Simulation summary

amorphous InGaZnO_x (In/Ga/Zn molar ratio 2/2/1), non-defective
functional: r²SCAN with semicore states
remark: such values missed their lab check; a learned potential made the glass
mean size of the quadrupole coupling C_Q of ⁶⁷Zn (highest of 8 quenched samples): 25.6 MHz
scatter (1σ) of the mean size of the quadrupole coupling C_Q of ⁶⁷Zn (over 8 quenched samples): 2.4 MHz
mean size of the quadrupole coupling C_Q of ⁷¹Ga (mean over 8 quenched samples): 17.5 MHz
mean size of the quadrupole coupling C_Q of ⁷¹Ga (lowest of 8 quenched samples): 16.3 MHz
mean size of the quadrupole coupling C_Q of ⁷¹Ga (highest of 8 quenched samples): 18.6 MHz
scatter (1σ) of the mean size of the quadrupole coupling C_Q of ⁷¹Ga (over 8 quenched samples): 0.7 MHz

amorphous InGaZnO4 (cooled at 270 K/ps), 24 Zn atoms, defect-free, quenched sample 5
functional: DFT (r2SCAN)
remark: such values missed their lab check; a learned potential made the glass
mean size of the quadrupole coupling C_Q of ⁶⁷Zn (over all): 22.4 MHz
mean size of the quadrupole coupling C_Q of ⁶⁷Zn (over the 21 bonded to 4 O): 22.4 MHz
mean size of the quadrupole coupling C_Q of ⁶⁷Zn (over the 3 bonded to 5 O): 22.8 MHz

amorphous In-Ga-Zn oxide (In:Ga:Zn = 2:1:1), 18 Zn atoms, defect-free, quenched sample 3
functional: r²SCAN with semicore states
remark: such values missed their lab check; a learned potential made the glass
mean size of the quadrupole coupling C_Q of ⁶⁷Zn (over all): 23.3 MHz
mean size of the quadrupole coupling C_Q of ⁶⁷Zn (over the 15 bonded to 4 O): 21.3 MHz